DFT results

When In4GeS3 (Pmmn) is calculated with r²SCAN+rVV10, the interband ε2 (3 eV) is 9.9 and the interband ε2 (5 eV) is 8.5.
When Ni4Ca2Ge3P (P4mm) is calculated with r²SCAN, the interband ε2 (0.5 eV) is 46, the interband ε2 (0.75 eV) is 27, the interband ε2 (1 eV) is 16, the interband ε2 (1.25 eV) is 13, the interband ε2 (1.5 eV) is 11 and the interband ε2 (2 eV) is 7.5.
When RhMgY (Pnma) is calculated with r²SCAN, the interband ε2 (3 eV) is 13 and the interband ε2 (5 eV) is 4.7.
When AlRhZr2 (Amm2) is calculated with r²SCAN, the interband ε2 (0.5 eV) is 57, the interband ε2 (0.75 eV) is 74, the interband ε2 (1 eV) is 48, the interband ε2 (1.25 eV) is 36, the interband ε2 (1.5 eV) is 30 and the interband ε2 (2 eV) is 23.
We ran r²SCAN on AlZn2Hf (P4/mmm) and found that its interband ε2 (0.5 eV) is 19, its interband ε2 (0.75 eV) is 21, its interband ε2 (1 eV) is 19, its interband ε2 (1.25 eV) is 20, its interband ε2 (1.5 eV) is 17 and its interband ε2 (2 eV) is 18.
When CoTaZr (Fddd) is calculated with r²SCAN, the interband ε2 (0.5 eV) is 106, the interband ε2 (0.75 eV) is 90, the interband ε2 (1 eV) is 64, the interband ε2 (1.25 eV) is 46, the interband ε2 (1.5 eV) is 39 and the interband ε2 (2 eV) is 23.
We ran r²SCAN+rVV10 on Ba2Pd3AuSb4 (P-4m2) and found that its interband ε2 (0.5 eV) is 55, its interband ε2 (0.75 eV) is 39, its interband ε2 (1 eV) is 28, its interband ε2 (1.25 eV) is 18, its interband ε2 (1.5 eV) is 11 and its interband ε2 (2 eV) is 8.7.
When GaAu6Ag2 (Immm) is calculated with r²SCAN, the interband ε2 (0.5 eV) is 74, the interband ε2 (0.75 eV) is 54, the interband ε2 (1 eV) is 44, the interband ε2 (1.25 eV) is 28, the interband ε2 (1.5 eV) is 20 and the interband ε2 (2 eV) is 11.
We ran r²SCAN on GaIr4Y4 (C2/m) and found that its interband ε2 (3 eV) is 14 and its interband ε2 (5 eV) is 7.9.
When AgBa2Si3 (Fmmm) is calculated with r²SCAN, the interband ε2 (0.5 eV) is 6.3, the interband ε2 (0.75 eV) is 17, the interband ε2 (1 eV) is 21, the interband ε2 (1.25 eV) is 12, the interband ε2 (1.5 eV) is 9.8 and the interband ε2 (2 eV) is 11.
When NiV2 (Fmmm) is calculated with r²SCAN, the interband ε2 (3 eV) is 25 and the interband ε2 (5 eV) is 9.8.
We ran r²SCAN on SnPd2BaSb (P4/nmm) and found that its interband ε2 (3 eV) is 5.6 and its interband ε2 (5 eV) is 7.1.